Computed values

r²SCAN predicts that an O atom (bonded to 3 In and 1 Zn; 3.41 Å from the defect) at interstitial H (charge -1; as a hydroxyl; nearest metals Zn at 2.5 Å, Zn at 2.6 Å, In at 2.7 Å, In at 2.7 Å and In at 2.8 Å) in a-InZnO (In:Zn = 5:1) (remark: not checked against measurements; a learned potential made the glass; it may ionize in a larger cell; metals trap two of the electrons, and in HSE06 such forms are almost never as stable as charge +1; without the cell's charged background, about 0.2 eV higher per unit of positive charge; with the core hole its sign may differ) has a ΔEB(O 1s, initial state) with respect to the pristine-film O average of 0.06 eV and an O 1s binding energy shift in the initial-state approximation, relative to the same atom without the defect of 0.06 eV.

HSE06 on r2SCAN geometries predicts that an O atom (bonded to 2 In, 1 Ga and 1 Zn; 3.85 Å from the defect) at an O vacancy holding one H (charge -1; as H on metal; the missing O was bonded to 2 In and 1 Ga; nearest metals In at 1.8 Å, In at 1.8 Å, Ga at 2.1 Å, In at 3.1 Å and Ga at 3.2 Å) in amorphous In-Ga-Zn oxide (In:Ga:Zn = 4:2:3) (remark: such values missed their lab check; a learned potential made the glass; it may ionize in a larger cell; metals trap two of the electrons, and in HSE06 such forms are almost never as stable as charge +1) has a ¹⁷O quadrupolar coupling constant C_Q of 2.56 MHz.

r2SCAN+rVV10//rev-vdW-DF2 predicts that the reaction Zr(CH3O)(MeCp)2(CH3)* → Zr(CH3O)(MeCp)2(CH2)* + H* on Al-terminated D023-ZrAl3(110) (remark: this method puts whole depositions too far uphill) has a surface reaction energy ΔE, each adsorbate in its own cell of -0.76 eV.

HSE06 predicts that a tantalum-on-hafnium substitution adjacent to the hydrogen interstitial in baddeleyite-type HfO₂ (M_tot = 1 μ_B at q = -1, M_tot = 2 μ_B at q = -2, metastable state at q = -1) (remark: the pair isn't bound at some charges; such energies were too low in their lab check) has a vertical defect-to-conduction-band transition energy, initial charge -2 of 1.28 eV.